Simulation summary

## 4H-SiC, F–Sc defect pair (F_{i}–Sc_{Si}), 4H polytype, 0 charge state, C1 symmetry
RPBE at r2SCAN's lattice results
bond length F-C (at the defect): 1.445 Å

## amorphous HfO2 surface at a coverage of 6.7 OH per nm², F atom (bonded to C, and to Hf of the surface) of intact adsorbed CH2F2, surface coverage 0.84 nm⁻²
r2SCAN+rVV10 results
remark: one small patch, and a learned potential made the glass
bond length F-C: 1.39 Å
bond length F-Hf (to the surface): 2.56 Å
height above the adsorbate-free surface's top heavy atom: -1.3 Å

## pristine AlN(10-10), F atom (in C5H2F5O2; bonded to C, and to Al of the surface) of reacted hexafluoroacetylacetone (enol) (split into C5H2F5O2 (on Al and N) and F (on Al)), surface coverage 1.08 nm⁻²
r2SCAN+rVV10 results
remark: other products may be lower
bond length F-C: 1.48 Å
bond length F-Al (to the surface): 2.06 Å
height above the adsorbate-free surface's top heavy atom: 1.7 Å

## pristine Co(0001), F atom (bonded to C; one of 3 alike) of intact adsorbed CF3COOH, surface coverage 1.19 nm⁻²
r2SCAN+rVV10 results
bond length F-C: 1.34 Å
height above the adsorbate-free surface's top heavy atom: 3.2 Å